Simulation summary

A C–F defect pair (CSi–FO) in α-quartz silicon(IV) oxide in P3<sub>2</sub>21 (charge -1, C1 symmetry, atom: the defect's C, with 3 O and 1 Si as neighbours) was studied in DFT (r2SCAN), where its Einstein frequency along the stiffest axis (all other atoms fixed) equals 907 cm-1, its middle principal Einstein frequency of the atom with the rest of the lattice held fixed equals 849 cm-1 and its Einstein wavenumber along the softest principal axis (all other atoms fixed) equals 694 cm-1.
Within HSE06 at r2SCAN's lattice, interstitial Si in 4H-SiC in P63mc (4H polytype, charge +4, C3v symmetry, atom: the defect's Si, with 4 C and 6 Si as neighbours) is found to have an Einstein frequency along the stiffest axis (all other atoms fixed) of 566 cm-1.
A Se–N defect pair (Se<sub>Si</sub>–N<sub>i</sub>) in elemental silicon (Si) (charge +1, Cs symmetry, atom: the defect's N, with 3 Si as neighbours) was studied in DFT (r2SCAN), where its Einstein frequency along the stiffest axis (all other atoms fixed) equals 949 cm-1, its middle principal Einstein frequency of the atom with the rest of the lattice held fixed equals 577 cm-1 and its Einstein wavenumber along the softest principal axis (all other atoms fixed) equals 251 cm-1.